HSE06 ΔSCF on r2SCAN+rVV10 geometries gives a C atom (bonded to 2 H, C and Ga; C-C 1.53 Å, C-Ga 2.06 Å) of intact adsorbed GaEt3 on bare, unpassivated (110) GaAs (surface coverage 0.74 nm⁻²) (remark: its lab check passed, but had no case like this; at best metastable, as a reacted form is lower) a C 1s BE (vs. E_vac of the adsorbate-free surface, one-point calibration to experiment) of 288.37 eV.
PBEsol ΔSCF on r2SCAN+rVV10 geometries predicts that a C atom (in C2H6In; bonded to 3 H and In; C-In 2.14 Å) of the adsorbed product of the step O-H* + InMe3 → O-InMe2* + CH4 on a-Al2O3 functionalized with OH at 7.2 groups/nm² (surface coverage 0.90 nm⁻²) (remark: its lab check passed, but had no case like this; one small patch, and a learned potential made the glass; the surface is metastable, as it has a lower form; the product may have lower forms) has a C 1s BE (vs. E_vac of the adsorbate-free surface, one-point calibration to experiment) of 288.87 eV.
r2SCAN ΔSCF on r2SCAN+rVV10 geometries predicts that a C atom (in C2H6AlO; bonded to 3 H and C) of the adsorbed product of the step O-AlEt2* + H2O → O-AlEt(OH)* + C2H6 (earlier: AlEt3 monomer binds at O-H and loses Et as C2H6) on a-Ta2O5 functionalized with OH at 4.7 groups/nm² (surface coverage 0.79 nm⁻²) (remark: its lab check passed, but had no case like this; one small patch, and a learned potential made the glass; the surface is metastable, as it has a lower form; the product may have lower forms) has a C 1s BE (vs. E_vac of the adsorbate-free surface, one-point calibration to experiment) of 289.10 eV.
PBEsol ΔSCF on r2SCAN+rVV10 geometries predicts that a C atom (bonded to 2 H, C and S) of intact adsorbed BuSH on pristine (-111) facet of m-ZrO2 (surface coverage 0.75 nm⁻²) (remark: its lab check passed, but had no case like this; at best metastable, as a reacted form is lower) has a C 1s BE (vs. E_vac of the adsorbate-free surface, one-point calibration to experiment) of 290.67 eV.
HSE06 ΔSCF on r2SCAN+rVV10 geometries predicts that a C atom (in C6H10; bonded to 2 C, and to C of the surface) of reacted 3-hexyne (turned into C7H13 (with CH3 from the slab, on Si)) on amorphous SiO2 with surface densities of 2.1 OSi(CH3)3 and 2.1 OH per nm² (surface coverage 0.69 nm⁻²) (remark: its lab check passed, but had no case like this; one small patch, and a learned potential made the glass; the surface is metastable, as it has a lower form; other products may be lower) has a C 1s BE (vs. E_vac of the adsorbate-free surface, one-point calibration to experiment) of 289.29 eV.
r2SCAN ΔSCF on r2SCAN+rVV10 geometries gives a C atom (bonded to H, O and 2 C; one of 4 alike) of intact adsorbed Ti(OiPr)4 on pristine Ru(0001) (surface coverage 0.63 nm⁻²) (remark: its lab check passed, but had no case like this) an EB(C 1s) (EF = 0, calibrated to one experimental line) of 286.18 eV.
r2SCAN ΔSCF on r2SCAN+rVV10 geometries gives a C atom (in C5HF6O2, which has no bond to the surface; bonded to 3 F and C; one of 2 alike) of reacted hexafluoroacetylacetone (enol) (split into C5HF6O2 (with no bond to the surface) and H (on N)) on (3NH2 + NH3)/GaN(0001) with one adsorbate on each top-layer Ga (surface coverage 0.95 nm⁻²) (remark: its lab check passed, but had no case like this; the slab has an unscreened polarization field; the slab's own field lowers the top's lines by roughly 0.2 eV against the substrate's; other products may be lower) a C 1s BE (vs. E_vac of the adsorbate-free surface, one-point calibration to experiment) of 296.03 eV.
r2SCAN ΔSCF on r2SCAN+rVV10 geometries gives a C atom (bonded to 3 H and O; C-O 1.40 Å) of intact adsorbed Al(OMe)3 on pristine Cu(111) (surface coverage 1.14 nm⁻²) (remark: its lab check passed, but had no case like this) an EB(C 1s) (EF = 0, calibrated to one experimental line) of 285.75 eV.
HSE06 ΔSCF on r2SCAN+rVV10 geometries predicts that a C atom (bonded to H, 2 C and Hf; one of 5 alike) of intact adsorbed HfCp(NMe2)3 on surface-hydroxylated anatase TiO2(001) (4.7 OH_t/nm²) (surface coverage 0.78 nm⁻²) (remark: its lab check passed, but had no case like this; the real surface's full reconstruction is left out; at best metastable, as a reacted form is lower) has a C 1s BE (vs. E_vac of the adsorbate-free surface, one-point calibration to experiment) of 290.34 eV.
HSE06 ΔSCF on r2SCAN+rVV10 geometries gives a C atom (bonded to 2 O, and to N of the surface) of intact adsorbed CO2 on clean β-Si3N4(0001) surface (surface coverage 0.67 nm⁻²) (remark: its lab check passed, but had no case like this; the surface is metastable, as it has a lower form; less sure, as electrons probably drifted into a level that the hole pulls down) a C 1s BE (vs. E_vac of the adsorbate-free surface, one-point calibration to experiment) of 295.96 eV.
PBEsol ΔSCF on r2SCAN+rVV10 geometries predicts that a C atom (in C6H16NSi; bonded to 3 H and C; one of 4 alike) of reacted SiH3(NiPr2) (split into C6H16NSi (on O) and H (on Zn)) on hydroxylated wz-ZnO(0001) (5.6 μ-OH nm⁻²) (surface coverage 0.92 nm⁻²) (remark: its lab check passed, but had no case like this; the slab has an unscreened polarization field; the slab's own field lowers the top's lines by roughly 0.2 eV against the substrate's; other products may be lower) has a C 1s BE (vs. E_vac of the adsorbate-free surface, one-point calibration to experiment) of 288.45 eV.
HSE06 ΔSCF on r2SCAN+rVV10 geometries predicts that a C atom (in C8H19N2Ta; bonded to 2 H, N and C; one of 2 alike) of the adsorbed product of the step O-H* + O-Ta(NtBu)(NEt2)2* → (O)2Ta(NtBu)(NEt2)* + HNEt2 (earlier: Ta(NtBu)(NEt2)3 binds at O-H and loses NEt2 as HNEt2) on a-InGaZnO4 functionalized with OH at 6.9 groups/nm² (surface coverage 0.86 nm⁻²) (remark: its lab check passed, but had no case like this; one small patch, and a learned potential made the glass; the surface is metastable, as it has a lower form; the product may have lower forms) has a C 1s BE (vs. E_vac of the adsorbate-free surface, one-point calibration to experiment) of 289.90 eV.
PBEsol ΔSCF on r2SCAN+rVV10 geometries predicts that a C atom (in CH3; bonded to 3 H, and to Si of the surface) of reacted GaMe3 (split into C2H6Ga (on Ge) and CH3 (on Si)) on buckled-dimer Si0.5Ge0.5(100)p(2×2) surface without adsorbates (surface coverage 0.82 nm⁻²) (remark: its lab check passed, but had no case like this; one random arrangement of the alloy; other products may be lower) has a C 1s BE (vs. E_vac of the adsorbate-free surface, one-point calibration to experiment) of 288.80 eV.
HSE06 ΔSCF on r2SCAN+rVV10 geometries predicts that a C atom (bonded to H, 2 C and Mg; C-C 1.42 Å, C-Mg 2.31 Å; one of 5 alike) of intact adsorbed MgCp2 on fluorinated m-HfO2(-111) slab with 18.3 F atoms per nm² of surface (surface coverage 0.76 nm⁻²) (remark: its lab check passed, but had no case like this; the surface is metastable, as it has a lower form; partly dissociated, with a bond stretched by over 18%; a bond of the surface opens) has a C 1s BE (vs. E_vac of the adsorbate-free surface, one-point calibration to experiment) of 290.73 eV.
RPBE ΔSCF on r2SCAN+rVV10 geometries predicts that a C atom (bonded to 3 H and N) of intact adsorbed HNEtMe on pristine Ir(111) (surface coverage 0.98 nm⁻²) (remark: its lab check passed, but had no case like this) has an EB(C 1s) (EF = 0, calibrated to one experimental line) of 285.39 eV.
PBEsol ΔSCF on r2SCAN+rVV10 geometries gives a C atom (in CF2; bonded to 2 F, and to Cl and Si of the surface) of reacted CF2 (turned into CClF2 (with Cl from the slab, on Si)) on Si(111), with one Cl on each top Si atom (coverage 0.87 per nm²) (remark: other products may be lower) a C 1s BE (vs. E_vac of the adsorbate-free surface, one-point calibration to experiment) of 294.74 eV.
RPBE ΔSCF on r2SCAN+rVV10 geometries gives a C atom (in CO; bonded to O, and to 3 Al of the surface) of the adsorbed product of the step Co(C5H5)(CO)* → Co(C5H5)* + CO* (earlier: CoCp(CO)2 dissociates at its bond to CO) on pristine Al(111) (surface coverage 0.91 nm⁻²) (remark: its lab check passed, but had no case like this; the product may have lower forms) an EB(C 1s) (EF = 0, calibrated to one experimental line) of 284.47 eV.
PBEsol ΔSCF on r2SCAN+rVV10 geometries gives a C atom (in C2H5O; bonded to 3 H and C) of the adsorbed product of the step OH* + EtOH → OEt* + H2O on hydroxyl-terminated bixbyite In2O3(111) with 3.4 bridging OH groups per square nanometer (surface coverage 0.56 nm⁻²) (remark: the product may have lower forms) a C 1s BE (vs. E_vac of the adsorbate-free surface, one-point calibration to experiment) of 289.18 eV.
r2SCAN ΔSCF on r2SCAN+rVV10 geometries gives a C atom (in C3H9Si; bonded to 3 H and Si; one of 2 alike) of reacted SiMe3(OMe) (split into C3H9Si (on Si and Ti) and CH3O (on Ti)) on bare, unpassivated (001) surface of the C54 polymorph of TiSi2 (surface coverage 0.64 nm⁻²) (remark: its lab check passed, but had no case like this; the thin slab distorts; the surface is metastable, as it has a lower form; other products may be lower) an EB(C 1s) (EF = 0, calibrated to one experimental line) of 284.22 eV.
RPBE ΔSCF on r2SCAN+rVV10 geometries gives a C atom (bonded to 2 H and 2 C; 2.7 Å above the adsorbate-free surface's top heavy atom) of intact adsorbed BuSH on adsorbate-free cubic-phase TaN(100) with structural distortion (surface coverage 0.65 nm⁻²) (remark: its lab check passed, but had no case like this; the thin slab distorts; the surface is metastable, as it has a lower form; the slab is probably too thin, so it may be 0.4 eV off; the hole is probably overscreened in this small cell) an EB(C 1s) (EF = 0, calibrated to one experimental line) of 286.02 eV.
HSE06 ΔSCF on r2SCAN+rVV10 geometries predicts that a C atom (bonded to 3 H and N; one of 2 alike) of intact adsorbed SiMe3(NMe2) on bare, unpassivated (111) Cu2O (surface coverage 0.81 nm⁻²) (remark: its lab check passed, but had no case like this; another termination may be more stable; the surface is metastable, as it has a lower form) has a C 1s BE (vs. E_vac of the adsorbate-free surface, one-point calibration to experiment) of 291.00 eV.
PBEsol ΔSCF on r2SCAN+rVV10 geometries gives a C atom (in C11H25HfN3; bonded to 3 H and N; C-N 1.47 Å) of reacted HfCp(NMe2)3 (turned into C11H25HfN3 (with H2 from the slab, on O)) on hydroxylated (010) surface of β-Ga2O3 with OH densities of 5.8 nm⁻² (terminal) and 5.8 nm⁻² (bridging) (surface coverage 0.73 nm⁻²) (remark: its lab check passed, but had no case like this; other products may be lower) a C 1s BE (vs. E_vac of the adsorbate-free surface, one-point calibration to experiment) of 291.60 eV.
PBEsol ΔSCF on r2SCAN+rVV10 geometries predicts that a C atom (in C11H19O2; bonded to O and 2 C; one of 2 alike) of reacted 2,2,6,6-tetramethyl-3,5-heptanedione (enol) (split into C11H19O2 (on Mo) and H (on O)) on O-covered Mo(110) (0.50 ML, threefold sites, 2×1) (surface coverage 0.55 nm⁻²) (remark: its lab check passed, but had no case like this; other products may be lower) has an EB(C 1s) (EF = 0, calibrated to one experimental line) of 285.57 eV.
PBEsol ΔSCF on r2SCAN+rVV10 geometries gives a C atom (in CO; bonded to O, and to Rh of the surface) of reacted Cr(CO)6 (split into C4CrO4 (on Rh) and 2 × CO (on Rh)) on bare Rh(111) (coverage 1.01 per nm²) (remark: its lab check passed, but had no case like this; other products may be lower) an EB(C 1s) (EF = 0, calibrated to one experimental line) of 286.00 eV.
RPBE ΔSCF on r2SCAN+rVV10 geometries predicts that a C atom (bonded to 3 H and Si; one of 2 alike) of intact adsorbed SiMe2(NMe2)2 on bare Pt(111) (coverage 0.94 per nm²) (remark: its lab check passed, but had no case like this) has an EB(C 1s) (EF = 0, calibrated to one experimental line) of 284.23 eV.
RPBE ΔSCF on r2SCAN+rVV10 geometries predicts that a C atom (in C5MoO5; bonded to O and Mo; one of 5 alike) of reacted Mo(CO)6 (split into C5MoO5 (on O) and CO (on W)) on W(110), with half a layer of O in threefold hollows (2×1) (coverage 0.88 per nm²) (remark: its lab check passed, but had no case like this; other products may be lower) has an EB(C 1s) (EF = 0, calibrated to one experimental line) of 285.90 eV.